Simulation summary

Q: What does optB88-vdW//rev-vdW-DF2 give for the reaction Rh(EtCp)(cod)* → Rh(cyclo[C(CHCH3)CHCHCHCH])(cod)* + H* on Rh(211) precovered with 7.3 CO per nm² (1.78 nm² cell, cod: 1,5-cyclooctadiene) (remark: the same calculation in rev-vdW-DF2 missed its lab check on clean surfaces' barriers; the barrier may be too high, as the path starts above the reactants' lowest state)?
A: The transition-state energy relative to the adsorbed reactant is 1.49 eV, the energy of the activated complex relative to the reactant in the gas phase is -0.60 eV and the transition-state energy relative to that on the clean surface, both referenced to the gas phase is 1.98 eV.

Task: estimate the r2SCAN+rVV10//rev-vdW-DF2 result for the reaction RuCp2* → Ru(cyclo[CCHCHCHCH])(Cp)* + H* on Ru(10-15) precovered with 11.8 H per nm² (supercell area of 1.69 nm²) (remark: the same calculation in rev-vdW-DF2 missed its lab check on clean surfaces' barriers; an adsorbate's ring lies on the surface, and has nearly left its metal).
Answer: transition-state energy relative to the adsorbed reactant 0.49 eV

Task: estimate the rev-vdW-DF2 result for CF₃C(O)₂CC(CF₃)O* → CC(CF₃)O* + CF₃C(O)O* on Ir(100) (remark: this method missed its lab check).
Answer: transition-state energy relative to the adsorbed reactant 0.45 eV

Q: What does optB88-vdW//rev-vdW-DF2 give for the reaction Al(CH3)(Cp)* → Al(CH3)* + (Cp)* on Al/Cu-terminated θ-CuAl2(101) (remark: the same calculation in rev-vdW-DF2 missed its lab check)?
A: The transition-state energy relative to the adsorbed reactant is 0.22 eV.

Task: estimate the RPBE//rev-vdW-DF2 result for the decomposition of SiBr₃CH₃* into SiBr₂CH₃* and Br* over Si/Ti-terminated TiSi₂(131) in the C54 phase (lattice constants ordered a < b < c).
Answer: transition-state energy relative to the adsorbed reactant 0.13 eV and energy of the activated complex relative to the reactant in the gas phase 0.05 eV

Task: estimate the RPBE//rev-vdW-DF2 result for CHCCHCO(ads) → CHCCH(ads) + CO(ads) on mixed-terminated (Al/Ru) RuAl(110).
Answer: transition-state energy relative to the adsorbed reactant 0.47 eV and energy of the activated complex relative to the reactant in the gas phase -2.42 eV

Task: estimate the r2SCAN+rVV10//rev-vdW-DF2 result for the reaction Al(CH3CH(CH2)CH3)(dmap)* → Al(dmap)* + CH3CH(CH2)CH3* on Al-terminated Ni2Al3(10-11) (dmap: 1-dimethylamino-2-propoxide) (remark: the same calculation in rev-vdW-DF2 missed its lab check).
Answer: transition-state energy relative to the adsorbed reactant 1.01 eV

Task: estimate the optB88-vdW//rev-vdW-DF2 result for SiH₃CH₃* → CH₃* + SiH₃* on tetragonal MoSi₂(112) (Si-terminated) with 2.4 (CH₃)₃CN/nm² preadsorbed (supercell area of 1.65 nm²) (remark: the same calculation in rev-vdW-DF2 missed its lab check on clean surfaces' barriers; a structure isn't fully relaxed; the barrier may be too low, as DFT didn't follow the whole path).
Answer: transition-state energy relative to the adsorbed reactant 1.88 eV, activation energy of the reverse reaction from the separately adsorbed products 2.30 eV and energy of the activated complex relative to the reactant in the gas phase 1.47 eV

Q: What does r2SCAN+rVV10//rev-vdW-DF2 give for the bond-breaking step MoF₅* → MoF₄* + F* on oxygen-precovered molybdenum (110), 10.7 O nm⁻² (supercell area of 1.12 nm²) (remark: the same calculation in rev-vdW-DF2 missed its lab check on clean surfaces' barriers; the layer rearranges into a higher form than its reference, and a lower one may exist; an adsorbed state may be short-lived; it may split as it lands; the layer has a lower arrangement that the search missed; the barrier may be too high, as the path starts above the reactants' lowest state)?
A: The transition-state energy relative to the adsorbed reactant is 1.11 eV.

Task: estimate the optB88-vdW//rev-vdW-DF2 result for SiH₃N(CH₃)₂* → N(CH₃)₂* + SiH₃* over NiSi(111) terminated by Ni and Si, CH₂CHCH₂ precoverage 1.7 nm⁻² (supercell area of 1.16 nm²) (remark: the same calculation in rev-vdW-DF2 missed its lab check on clean surfaces' barriers; an adsorbed state may be short-lived).
Answer: transition-state energy relative to the adsorbed reactant 0.15 eV

Task: estimate the optB88-vdW//rev-vdW-DF2 result for HfH(NH₂)(ads) → HfH(ads) + NH₂(ads) on mixed-terminated (Hf/N) HfN(100) (remark: the same calculation in rev-vdW-DF2 missed its lab check).
Answer: transition-state energy relative to the adsorbed reactant 1.31 eV

Q: What does rev-vdW-DF2 give for Pt(C₂H₅)F₅* → PtF₅* + C₂H₅* on Pt(111) (remark: this method missed its lab check; only an estimate, as no saddle converged)?
A: The transition-state energy relative to the adsorbed reactant is 1.78 eV.

Task: estimate the r2SCAN+rVV10//rev-vdW-DF2 result for the reaction AlCpCl2* → AlCpCl* + Cl* on Al-terminated NiAl(100) (remark: the same calculation in rev-vdW-DF2 missed its lab check; an adsorbate's ring lies on the surface, and has nearly left its metal).
Answer: transition-state energy relative to the adsorbed reactant 0.35 eV

Q: What does rev-vdW-DF2 give for the reaction Mo(C6H6)2* → Mo(C6H6)* + C6H6* on Si-terminated Mo5Si3(110) (remark: this method missed its lab check; the path may rise further; only an estimate, as no saddle converged)?
A: The transition-state energy relative to the adsorbed reactant is 2.26 eV and the energy of the activated complex relative to the reactant in the gas phase is 1.19 eV.

Q: What does r2SCAN+rVV10//rev-vdW-DF2 give for the reaction Al(CH3CH(CH2)CH3)3F* → Al(CH3CH(CH2)CH3)2F* + CH3CH(CH2)CH3* on Al-terminated D023-ZrAl3(110) (remark: the same calculation in rev-vdW-DF2 missed its lab check)?
A: The transition-state energy relative to the adsorbed reactant is 0.73 eV.

Task: estimate the optB88-vdW//rev-vdW-DF2 result for SiH₂I₂(ads) → SiH₂I(ads) + I(ads) on NbSi₂(101̄2) (Si termination, F precoverage 16.3 nm⁻²) (supercell area of 1.53 nm²) (remark: the same calculation in rev-vdW-DF2 missed its lab check on clean surfaces' barriers; the surface itself rearranges; it may split as it lands; the layer has a lower arrangement that the search missed; the layer rearranges into a higher form than its reference, and a lower one may exist; may include a further rebuilding of the surface; only an estimate, as no saddle converged).
Answer: transition-state energy relative to the adsorbed reactant 2.36 eV